Calculated properties

Within transition-state theory with Eckart tunneling on r2SCAN-D4//ωB97X-D3(BJ), the gas-phase protolysis SiH(N(CH3)2)3 + CH3SH → SiH(N(CH3)2)2(SCH3) + HN(CH3)2 (remark: the same calculation in ωB97M-V missed its lab check on rates; part of the path wasn't followed, so the barrier may be higher) is found to have a decadic logarithm of the reaction rate constant in cm³ per molecule per second at 100 °C in the high-pressure limit of -24.6, a decadic logarithm of the reaction rate constant in cm³ per molecule per second at 200 °C in the high-pressure limit of -22.7, a decadic logarithm of the reaction rate constant in cm³ per molecule per second at 300 °C in the high-pressure limit of -21.4 and a decadic logarithm of the reaction rate constant in cm³ per molecule per second at 400 °C in the high-pressure limit of -20.4.

Within transition-state theory with Eckart tunneling on PW6B95-D3(BJ)//ωB97X-D3(BJ), the gas-phase reaction MoCl2F3 + HF → MoClF4 + HCl (remark: the same calculation in ωB97M-V missed its lab check on rates) is found to have a decadic logarithm of the reaction rate constant in cm³ per molecule per second at 100 °C in the high-pressure limit of -14.2, a decadic logarithm of the reaction rate constant in cm³ per molecule per second at 200 °C in the high-pressure limit of -14.1, a decadic logarithm of the reaction rate constant in cm³ per molecule per second at 300 °C in the high-pressure limit of -14.0 and a decadic logarithm of the reaction rate constant in cm³ per molecule per second at 400 °C in the high-pressure limit of -13.9.

Within transition-state theory with Eckart tunneling on r2SCAN-D4//ωB97X-D3(BJ), the gas-phase abstraction Cu(P(CH3)3)Cp + CH3 → Cu(P(CH2)(CH3)2)Cp + CH4 (remark: not checked against measurements) is found to have a decadic logarithm of the reaction rate constant in cm³ per molecule per second at 100 °C in the high-pressure limit of -17.5, a decadic logarithm of the reaction rate constant in cm³ per molecule per second at 200 °C in the high-pressure limit of -16.7, a decadic logarithm of the reaction rate constant in cm³ per molecule per second at 300 °C in the high-pressure limit of -16.2 and a decadic logarithm of the reaction rate constant in cm³ per molecule per second at 400 °C in the high-pressure limit of -15.7.

Rh(CH2CHCH2)(CO)2 + N2O → RhO(CH2CHCH2)(CO)2 + N2 (O transfer, gas phase) was studied in transition-state theory with Eckart tunneling on PBE0-D3(BJ)//ωB97X-D3(BJ) (remark: the same calculation in ωB97M-V missed its lab check on rates; part of the path wasn't followed, so the barrier may be higher; a far lower saddle may exist), where its decadic logarithm of the reaction rate constant in cm³ per molecule per second at 100 °C in the high-pressure limit equals -41.1, its decadic logarithm of the reaction rate constant in cm³ per molecule per second at 200 °C in the high-pressure limit equals -35.1, its decadic logarithm of the reaction rate constant in cm³ per molecule per second at 300 °C in the high-pressure limit equals -31.2 and its decadic logarithm of the reaction rate constant in cm³ per molecule per second at 400 °C in the high-pressure limit equals -28.4.

the gas-phase protolysis Pt(MeCp)(CH3)2(NH2) + NH3 → Pt(MeCp)(CH3)(NH2)2 + CH4 was studied in transition-state theory with Eckart tunneling on ωB97M-V//ωB97X-D3(BJ) (remark: this method missed its lab check on rates), where its decadic logarithm of the reaction rate constant in cm³ per molecule per second at 100 °C in the high-pressure limit equals -39.1, its decadic logarithm of the reaction rate constant in cm³ per molecule per second at 200 °C in the high-pressure limit equals -33.9, its decadic logarithm of the reaction rate constant in cm³ per molecule per second at 300 °C in the high-pressure limit equals -30.4 and its decadic logarithm of the reaction rate constant in cm³ per molecule per second at 400 °C in the high-pressure limit equals -27.9.

the gas-phase reaction between SiCl(CH3)3 and NH2 yielding SiCl(CH2)(CH3)2 and NH3 by abstraction was studied in transition-state theory with Eckart tunneling on ωB97M-V//ωB97X-D3(BJ), where its decadic logarithm of the reaction rate constant in cm³ per molecule per second at 100 °C in the high-pressure limit equals -17.0, its decadic logarithm of the reaction rate constant in cm³ per molecule per second at 200 °C in the high-pressure limit equals -16.3, its decadic logarithm of the reaction rate constant in cm³ per molecule per second at 300 °C in the high-pressure limit equals -15.8 and its decadic logarithm of the reaction rate constant in cm³ per molecule per second at 400 °C in the high-pressure limit equals -15.3.

Within transition-state theory with Eckart tunneling on PW6B95-D3(BJ)//ωB97X-D3(BJ), SnCl4 + CH3C(O)OH → Sn(CH3C(O)O)Cl3 + HCl (protonolysis, gas phase) (remark: the same calculation in ωB97M-V missed its lab check on rates) is found to have a decadic logarithm of the reaction rate constant in cm³ per molecule per second at 100 °C in the high-pressure limit of -20.7, a decadic logarithm of the reaction rate constant in cm³ per molecule per second at 200 °C in the high-pressure limit of -19.3, a decadic logarithm of the reaction rate constant in cm³ per molecule per second at 300 °C in the high-pressure limit of -18.4 and a decadic logarithm of the reaction rate constant in cm³ per molecule per second at 400 °C in the high-pressure limit of -17.8.

Within transition-state theory with Eckart tunneling on PBE0-D3(BJ)//ωB97X-D3(BJ), the gas-phase reaction between Si(CH3)4 and CH3 yielding Si(CH2)(CH3)3 and CH4 by abstraction is found to have a decadic logarithm of the reaction rate constant in cm³ per molecule per second at 100 °C in the high-pressure limit of -16.2, a decadic logarithm of the reaction rate constant in cm³ per molecule per second at 200 °C in the high-pressure limit of -15.5, a decadic logarithm of the reaction rate constant in cm³ per molecule per second at 300 °C in the high-pressure limit of -14.9 and a decadic logarithm of the reaction rate constant in cm³ per molecule per second at 400 °C in the high-pressure limit of -14.4.

Within transition-state theory with Eckart tunneling on CCSD(T)//ωB97X-D3(BJ), the gas-phase oxidative addition Rh(MeCp) + CH3OH → RhH(CH3O)(MeCp) (remark: the same calculation in ωB97M-V missed its lab check on rates; needs a change of spin, so may be far slower; another path, which needs no crossing of spins, may set the rate; may be far slower at low pressure; its basis overbinds saddles with such heavy atoms, so the barrier is probably too low) is found to have a log10 of the singlet-channel high-pressure limiting rate coefficient in cm³ molecule⁻¹ s⁻¹ at 100 °C of -11.7, a log10 of the singlet-channel high-pressure limiting rate coefficient in cm³ molecule⁻¹ s⁻¹ at 200 °C of -12.5, a log10 of the singlet-channel high-pressure limiting rate coefficient in cm³ molecule⁻¹ s⁻¹ at 300 °C of -13.0 and a log10 of the singlet-channel high-pressure limiting rate coefficient in cm³ molecule⁻¹ s⁻¹ at 400 °C of -13.3.

Within transition-state theory with Eckart tunneling on PW6B95-D3(BJ)//ωB97X-D3(BJ), the homogeneous gas reaction in which Hf(CH3O)4 and SiH2Cl2 swap ligands to yield Hf(CH3O)3Cl and SiH2ClOCH3 (remark: not checked against measurements; overstated, as the saddle lies below the reactants) is found to have a decadic logarithm of the reaction rate constant in cm³ per molecule per second at 100 °C in the high-pressure limit of -12.5, a decadic logarithm of the reaction rate constant in cm³ per molecule per second at 200 °C in the high-pressure limit of -13.1, a decadic logarithm of the reaction rate constant in cm³ per molecule per second at 300 °C in the high-pressure limit of -13.4 and a decadic logarithm of the reaction rate constant in cm³ per molecule per second at 400 °C in the high-pressure limit of -13.6.

Within transition-state theory with Eckart tunneling on CCSD(T)//ωB97X-D3(BJ), the homogeneous gas reaction in which TaH2Br3 and AlH3 swap ligands to yield TaH3Br2 and AlH2Br (remark: not checked against measurements; in ωB97M-V at 300 °C it's limited by collisions, so only an upper bound; overstated, as the saddle lies below the reactants; the pair may be trapped as a complex; its basis overbinds saddles with such heavy atoms, so the barrier is probably too low) is found to have a decadic logarithm of the reaction rate constant in cm³ per molecule per second at 100 °C in the high-pressure limit of -9.4, a decadic logarithm of the reaction rate constant in cm³ per molecule per second at 200 °C in the high-pressure limit of -9.3, a decadic logarithm of the reaction rate constant in cm³ per molecule per second at 300 °C in the high-pressure limit of -9.3 and a decadic logarithm of the reaction rate constant in cm³ per molecule per second at 400 °C in the high-pressure limit of -9.3.

the gas-phase abstraction Ru(EtCp)(dmpd) + F → Ru(cyclo[C(CHCH3)CHCHCHCH])(dmpd) + HF (dmpd: 2,4-dimethylpentadienyl) was studied in transition-state theory with Eckart tunneling on PBE0-D3(BJ)//ωB97X-D3(BJ) (remark: not checked against measurements; in ωB97M-V at 300 °C it's limited by collisions, so only an upper bound; overstated, as the saddle lies below the reactants), where its decadic logarithm of the reaction rate constant in cm³ per molecule per second at 100 °C in the high-pressure limit equals -9.3, its decadic logarithm of the reaction rate constant in cm³ per molecule per second at 200 °C in the high-pressure limit equals -9.2, its decadic logarithm of the reaction rate constant in cm³ per molecule per second at 300 °C in the high-pressure limit equals -9.2 and its decadic logarithm of the reaction rate constant in cm³ per molecule per second at 400 °C in the high-pressure limit equals -9.2.

the gas-phase protolysis TaBr5 + PH3 → Ta(PH2)Br4 + HBr was studied in transition-state theory with Eckart tunneling on ωB97M-V//ωB97X-D3(BJ) (remark: this method missed its lab check on rates), where its decadic logarithm of the reaction rate constant in cm³ per molecule per second at 100 °C in the high-pressure limit equals -26.2, its decadic logarithm of the reaction rate constant in cm³ per molecule per second at 200 °C in the high-pressure limit equals -23.5, its decadic logarithm of the reaction rate constant in cm³ per molecule per second at 300 °C in the high-pressure limit equals -21.8 and its decadic logarithm of the reaction rate constant in cm³ per molecule per second at 400 °C in the high-pressure limit equals -20.5.

the gas-phase protolysis Mo((CH3)3CN)2(N(CH3)2)2 + H2O2 → Mo((CH3)3CN)2(N(CH3)2)(OOH) + HN(CH3)2 was studied in transition-state theory with Eckart tunneling on PW6B95-D3(BJ)//ωB97X-D3(BJ) (remark: the same calculation in ωB97M-V missed its lab check on rates; overstated, as the saddle lies below the reactants), where its decadic logarithm of the reaction rate constant in cm³ per molecule per second at 100 °C in the high-pressure limit equals -16.5, its decadic logarithm of the reaction rate constant in cm³ per molecule per second at 200 °C in the high-pressure limit equals -16.4, its decadic logarithm of the reaction rate constant in cm³ per molecule per second at 300 °C in the high-pressure limit equals -16.3 and its decadic logarithm of the reaction rate constant in cm³ per molecule per second at 400 °C in the high-pressure limit equals -16.2.

the formation of CpNiH and Si(CH2CHCH2)(CH3)3 from CpNi(allyl) and SiH(CH3)3 by gas-phase ligand exchange was studied in transition-state theory with Eckart tunneling on ωB97M-V//ωB97X-D3(BJ) (remark: not checked against measurements; part of the path wasn't followed, so the barrier may be higher; needs a change of spin, so may be far slower), where its log10 of the singlet-channel high-pressure limiting rate coefficient in cm³ molecule⁻¹ s⁻¹ at 100 °C equals -29.7, its log10 of the singlet-channel high-pressure limiting rate coefficient in cm³ molecule⁻¹ s⁻¹ at 200 °C equals -26.7, its log10 of the singlet-channel high-pressure limiting rate coefficient in cm³ molecule⁻¹ s⁻¹ at 300 °C equals -24.6 and its log10 of the singlet-channel high-pressure limiting rate coefficient in cm³ molecule⁻¹ s⁻¹ at 400 °C equals -23.2.

the silyl-transfer reaction W(CH3)6 + SiH4 → W(SiH3)(CH3)5 + CH4 in the gas phase was studied in transition-state theory with Eckart tunneling on r2SCAN-D4//ωB97X-D3(BJ) (remark: not checked against measurements), where its decadic logarithm of the reaction rate constant in cm³ per molecule per second at 100 °C in the high-pressure limit equals -22.9, its decadic logarithm of the reaction rate constant in cm³ per molecule per second at 200 °C in the high-pressure limit equals -21.1, its decadic logarithm of the reaction rate constant in cm³ per molecule per second at 300 °C in the high-pressure limit equals -19.9 and its decadic logarithm of the reaction rate constant in cm³ per molecule per second at 400 °C in the high-pressure limit equals -19.0.

Within transition-state theory with Eckart tunneling on r2SCAN-D4//ωB97X-D3(BJ), the gas-phase oxidative addition WCp2 + SiH2Cl2 → WH(SiHCl2)Cp2 (remark: the same calculation in ωB97M-V missed its lab check on rates; part of the path wasn't followed, so the barrier may be higher; needs a change of spin, so may be far slower; overstated, as the saddle lies below the reactants; may be far slower at low pressure; strong spin-orbit coupling is left out) is found to have a log10 of the HPL rate coefficient (cm³ molecule⁻¹ s⁻¹) on the triplet PES at 100 °C of -14.0, a log10 of the HPL rate coefficient (cm³ molecule⁻¹ s⁻¹) on the triplet PES at 200 °C of -14.2, a log10 of the HPL rate coefficient (cm³ molecule⁻¹ s⁻¹) on the triplet PES at 300 °C of -14.3 and a log10 of the HPL rate coefficient (cm³ molecule⁻¹ s⁻¹) on the triplet PES at 400 °C of -14.3.

Al(C2H5)3 + CH3C(O)OH → Al(CH3C(O)O)(C2H5)2 + C2H6 (protonolysis, gas phase) was studied in transition-state theory with Eckart tunneling on r2SCAN-D4//ωB97X-D3(BJ) (remark: the same calculation in ωB97M-V missed its lab check on rates; in ωB97M-V at 300 °C it's limited by collisions, so only an upper bound; overstated, as the saddle lies below the reactants), where its decadic logarithm of the reaction rate constant in cm³ per molecule per second at 100 °C in the high-pressure limit equals -9.5, its decadic logarithm of the reaction rate constant in cm³ per molecule per second at 200 °C in the high-pressure limit equals -9.4, its decadic logarithm of the reaction rate constant in cm³ per molecule per second at 300 °C in the high-pressure limit equals -9.4 and its decadic logarithm of the reaction rate constant in cm³ per molecule per second at 400 °C in the high-pressure limit equals -9.3.

Within transition-state theory with Eckart tunneling on CCSD(T)//ωB97X-D3(BJ), the gas-phase reaction SiF4 + (CH3)3CNH2 → SiF3NHC(CH3)3 + HF (remark: the same calculation in ωB97M-V missed its lab check on rates) is found to have a decadic logarithm of the reaction rate constant in cm³ per molecule per second at 100 °C in the high-pressure limit of -29.4, a decadic logarithm of the reaction rate constant in cm³ per molecule per second at 200 °C in the high-pressure limit of -26.3, a decadic logarithm of the reaction rate constant in cm³ per molecule per second at 300 °C in the high-pressure limit of -24.2 and a decadic logarithm of the reaction rate constant in cm³ per molecule per second at 400 °C in the high-pressure limit of -22.7.

Within transition-state theory with Eckart tunneling on CCSD(T)//ωB97X-D3(BJ), the gas-phase oxidative addition CuI + CH3OH → CuH(CH3O)I (remark: the same calculation in ωB97M-V missed its lab check on rates; a large T1 diagnostic; needs a change of spin, so may be far slower; may be far slower at low pressure; a path in another spin may be far faster; its basis overbinds saddles with such heavy atoms, so the barrier is probably too low) is found to have a log10 of the HPL rate coefficient (cm³ molecule⁻¹ s⁻¹) on the triplet PES at 100 °C of -52.0, a log10 of the HPL rate coefficient (cm³ molecule⁻¹ s⁻¹) on the triplet PES at 200 °C of -43.7, a log10 of the HPL rate coefficient (cm³ molecule⁻¹ s⁻¹) on the triplet PES at 300 °C of -38.2 and a log10 of the HPL rate coefficient (cm³ molecule⁻¹ s⁻¹) on the triplet PES at 400 °C of -34.3.

Within transition-state theory with Eckart tunneling on PW6B95-D3(BJ)//ωB97X-D3(BJ), the gas-phase protolysis SiHClF2 + HF → SiHF3 + HCl (remark: the same calculation in ωB97M-V missed its lab check on rates) is found to have a decadic logarithm of the reaction rate constant in cm³ per molecule per second at 100 °C in the high-pressure limit of -27.1, a decadic logarithm of the reaction rate constant in cm³ per molecule per second at 200 °C in the high-pressure limit of -24.1, a decadic logarithm of the reaction rate constant in cm³ per molecule per second at 300 °C in the high-pressure limit of -22.2 and a decadic logarithm of the reaction rate constant in cm³ per molecule per second at 400 °C in the high-pressure limit of -20.8.

the gas-phase protolysis Pt(MeCp)(CH3)3 + CH3C(O)OH → Pt(CH3C(O)O)(CH3)3 + MeCpH (MeCpH: 1-methylcyclopentadiene) was studied in transition-state theory with Eckart tunneling on PBE0-D3(BJ)//ωB97X-D3(BJ) (remark: the same calculation in ωB97M-V missed its lab check on rates; part of the path wasn't followed, so the barrier may be higher), where its decadic logarithm of the reaction rate constant in cm³ per molecule per second at 100 °C in the high-pressure limit equals -24.2, its decadic logarithm of the reaction rate constant in cm³ per molecule per second at 200 °C in the high-pressure limit equals -22.4, its decadic logarithm of the reaction rate constant in cm³ per molecule per second at 300 °C in the high-pressure limit equals -21.1 and its decadic logarithm of the reaction rate constant in cm³ per molecule per second at 400 °C in the high-pressure limit equals -20.3.

the gas-phase reaction Ru(C2H5)Cp(CO)2 + C6H5OH → Ru(OC6H5)Cp(CO)2 + C2H6 (second reactant: a molecular model of a phenolic hydroxyl; surface modeled: an oxidised carbon mask, or a resist) was studied in transition-state theory with Eckart tunneling on PW6B95-D3(BJ)//ωB97X-D3(BJ) (remark: not checked against measurements), where its decadic logarithm of the reaction rate constant in cm³ per molecule per second at 100 °C in the high-pressure limit equals -35.2, its decadic logarithm of the reaction rate constant in cm³ per molecule per second at 200 °C in the high-pressure limit equals -31.2, its decadic logarithm of the reaction rate constant in cm³ per molecule per second at 300 °C in the high-pressure limit equals -28.5 and its decadic logarithm of the reaction rate constant in cm³ per molecule per second at 400 °C in the high-pressure limit equals -26.6.

Within transition-state theory with Eckart tunneling on ωB97M-V//ωB97X-D3(BJ), the gas-phase ligand exchange MoHCp(CO)3 + Zn(C2H5)2 → Mo(C2H5)Cp(CO)3 + ZnH(C2H5) (remark: not checked against measurements; a lower saddle may exist) is found to have a decadic logarithm of the reaction rate constant in cm³ per molecule per second at 100 °C in the high-pressure limit of -43.2, a decadic logarithm of the reaction rate constant in cm³ per molecule per second at 200 °C in the high-pressure limit of -37.4, a decadic logarithm of the reaction rate constant in cm³ per molecule per second at 300 °C in the high-pressure limit of -33.7 and a decadic logarithm of the reaction rate constant in cm³ per molecule per second at 400 °C in the high-pressure limit of -31.0.

the silyl-transfer reaction Al(CH3)3 + Si2Cl6 → Al(SiCl3)(CH3)2 + SiCl3CH3 in the gas phase was studied in transition-state theory with Eckart tunneling on r2SCAN-D4//ωB97X-D3(BJ) (remark: not checked against measurements), where its decadic logarithm of the reaction rate constant in cm³ per molecule per second at 100 °C in the high-pressure limit equals -28.7, its decadic logarithm of the reaction rate constant in cm³ per molecule per second at 200 °C in the high-pressure limit equals -25.9, its decadic logarithm of the reaction rate constant in cm³ per molecule per second at 300 °C in the high-pressure limit equals -24.0 and its decadic logarithm of the reaction rate constant in cm³ per molecule per second at 400 °C in the high-pressure limit equals -22.7.

the homogeneous gas reaction in which In(CH3)3 and GeH4 swap ligands to yield InH(CH3)2 and GeH3CH3 was studied in transition-state theory with Eckart tunneling on ωB97M-V//ωB97X-D3(BJ) (remark: not checked against measurements), where its decadic logarithm of the reaction rate constant in cm³ per molecule per second at 100 °C in the high-pressure limit equals -34.6, its decadic logarithm of the reaction rate constant in cm³ per molecule per second at 200 °C in the high-pressure limit equals -30.2, its decadic logarithm of the reaction rate constant in cm³ per molecule per second at 300 °C in the high-pressure limit equals -27.3 and its decadic logarithm of the reaction rate constant in cm³ per molecule per second at 400 °C in the high-pressure limit equals -25.2.

Within transition-state theory with Eckart tunneling on ωB97M-V//ωB97X-D3(BJ), the gas-phase protolysis SiHCl2I + HI → SiHClI2 + HCl (remark: this method missed its lab check on rates) is found to have a decadic logarithm of the reaction rate constant in cm³ per molecule per second at 100 °C in the high-pressure limit of -37.1, a decadic logarithm of the reaction rate constant in cm³ per molecule per second at 200 °C in the high-pressure limit of -32.1, a decadic logarithm of the reaction rate constant in cm³ per molecule per second at 300 °C in the high-pressure limit of -28.8 and a decadic logarithm of the reaction rate constant in cm³ per molecule per second at 400 °C in the high-pressure limit of -26.4.

the gas-phase reaction VCl4 + H2O2 → V(OOH)Cl3 + HCl was studied in transition-state theory with Eckart tunneling on CCSD(T)//ωB97X-D3(BJ) (remark: the same calculation in ωB97M-V missed its lab check on rates; its basis overbinds saddles with such heavy atoms, so the barrier is probably too low), where its decadic logarithm of the reaction rate constant in cm³ per molecule per second at 100 °C in the high-pressure limit equals -17.8, its decadic logarithm of the reaction rate constant in cm³ per molecule per second at 200 °C in the high-pressure limit equals -17.0, its decadic logarithm of the reaction rate constant in cm³ per molecule per second at 300 °C in the high-pressure limit equals -16.5 and its decadic logarithm of the reaction rate constant in cm³ per molecule per second at 400 °C in the high-pressure limit equals -16.1.

the gas-phase protolysis Ti(CH3)Cl3 + CH3OH → Ti(CH3O)(CH3)Cl2 + HCl was studied in transition-state theory with Eckart tunneling on r2SCAN-D4//ωB97X-D3(BJ) (remark: the same calculation in ωB97M-V missed its lab check on rates), where its decadic logarithm of the reaction rate constant in cm³ per molecule per second at 100 °C in the high-pressure limit equals -15.2, its decadic logarithm of the reaction rate constant in cm³ per molecule per second at 200 °C in the high-pressure limit equals -15.0, its decadic logarithm of the reaction rate constant in cm³ per molecule per second at 300 °C in the high-pressure limit equals -14.8 and its decadic logarithm of the reaction rate constant in cm³ per molecule per second at 400 °C in the high-pressure limit equals -14.6.

the gas-phase protolysis MoCl4 + HBr → MoBrCl3 + HCl was studied in transition-state theory with Eckart tunneling on PW6B95-D3(BJ)//ωB97X-D3(BJ) (remark: the same calculation in ωB97M-V missed its lab check on rates), where its decadic logarithm of the reaction rate constant in cm³ per molecule per second at 100 °C in the high-pressure limit equals -20.4, its decadic logarithm of the reaction rate constant in cm³ per molecule per second at 200 °C in the high-pressure limit equals -18.7, its decadic logarithm of the reaction rate constant in cm³ per molecule per second at 300 °C in the high-pressure limit equals -17.5 and its decadic logarithm of the reaction rate constant in cm³ per molecule per second at 400 °C in the high-pressure limit equals -16.7.

the gas-phase reaction SiH2I2 + CH3CH(CH3)OH → SiH2IOCH(CH3)2 + HI was studied in transition-state theory with Eckart tunneling on PBE0-D3(BJ)//ωB97X-D3(BJ) (remark: the same calculation in ωB97M-V missed its lab check on rates), where its decadic logarithm of the reaction rate constant in cm³ per molecule per second at 100 °C in the high-pressure limit equals -17.6, its decadic logarithm of the reaction rate constant in cm³ per molecule per second at 200 °C in the high-pressure limit equals -17.2, its decadic logarithm of the reaction rate constant in cm³ per molecule per second at 300 °C in the high-pressure limit equals -16.9 and its decadic logarithm of the reaction rate constant in cm³ per molecule per second at 400 °C in the high-pressure limit equals -16.7.

the gas-phase protolysis TaH3Cp2 + CH3C(O)OH → TaH3(CH3C(O)O)Cp + CpH was studied in transition-state theory with Eckart tunneling on PW6B95-D3(BJ)//ωB97X-D3(BJ) (remark: the same calculation in ωB97M-V missed its lab check on rates; part of the path wasn't followed, so the barrier may be higher), where its decadic logarithm of the reaction rate constant in cm³ per molecule per second at 100 °C in the high-pressure limit equals -35.5, its decadic logarithm of the reaction rate constant in cm³ per molecule per second at 200 °C in the high-pressure limit equals -31.2, its decadic logarithm of the reaction rate constant in cm³ per molecule per second at 300 °C in the high-pressure limit equals -28.2 and its decadic logarithm of the reaction rate constant in cm³ per molecule per second at 400 °C in the high-pressure limit equals -26.1.